tantalum niobium nitride TaNb4N5 in Cm, monoclinic by rev-vdW-DF2 → computed band gap 0.00 eV